| Compound | Space group | Case | Functional | Result | experiment |
|---|---|---|---|---|---|
| Ta3ReS6 | P6_322 | - | r²SCAN | shear modulus 94 GPa | - |
| orthorhombic Cd<sub>2</sub>SeS | No. 26 | - | r²SCAN | shear modulus 16 GPa; Young's modulus 43 GPa | - |
| monoclinic CeOs<sub>5</sub>B<sub>4</sub> (cerium osmium boride) | No. 10 | - | r²SCAN | shear modulus 150 GPa; Young's modulus 384 GPa | - |
| orthorhombic Zr-Ta-Ir compound ZrTaIr<sub>2</sub> | No. 63 | - | PBE | shear modulus 60.7 GPa; Young's modulus 166 GPa | - |
| Na2Ir3Pt3B4 | P6/mmm | - | r²SCAN | shear modulus 80 GPa; Young's modulus 214 GPa | - |
| FeGa2Se4 | P-42m | - | r²SCAN+rVV10 | shear modulus 27 GPa; Young's modulus 68 GPa | - |
| karrooite (MgTi2O5) | Cmcm | - | r²SCAN+U | shear modulus 80 GPa; Young's modulus 208 GPa | Young's modulus 250 GPa (298 K) |
| monoclinic Hf<sub>2</sub>GeO<sub>6</sub> | No. 15 | - | r²SCAN | shear modulus 77.2 GPa; Young's modulus 207 GPa | - |
| tetragonal BaRuPdSb<sub>2</sub> (barium ruthenium palladium antimonide) | No. 129 | - | r²SCAN | shear modulus 32 GPa; Young's modulus 82 GPa | - |
| hexagonal Nb-Ni-Sn compound NbNiSn | No. 194 | spin polarisation off | r²SCAN | shear modulus 62 GPa; Young's modulus 165 GPa | - |
| tetragonal LaWRu<sub>4</sub>Ge<sub>3</sub> (lanthanum tungsten ruthenium germanide) | No. 123 | - | r²SCAN | shear modulus 91 GPa; Young's modulus 232 GPa | - |
| tetragonal Zr-Ni-Pt compound Zr<sub>4</sub>NiPt | No. 97 | - | r²SCAN | shear modulus 19 GPa; Young's modulus 54 GPa | - |
| hexagonal LiSrAs (lithium strontium arsenide) | No. 194 | spin polarisation off | r²SCAN | shear modulus 36 GPa; Young's modulus 85 GPa | - |
| hexagonal Re<sub>7</sub>Os<sub>2</sub>B<sub>3</sub> (rhenium osmium boride) | No. 187 | - | r²SCAN | shear modulus 224.8 GPa; Young's modulus 565 GPa | - |
| rhombohedral CsBe<sub>2</sub>(BO<sub>3</sub>)F<sub>2</sub> (cesium beryllium borate fluoride) | No. 155 | - | r²SCAN+rVV10 | shear modulus 38 GPa; Young's modulus 94 GPa | - |
| rhombohedral Ce<sub>4</sub>ZrO<sub>10</sub> (cerium zirconium oxide) | No. 166 | - | r²SCAN | shear modulus 84 GPa; Young's modulus 221 GPa | - |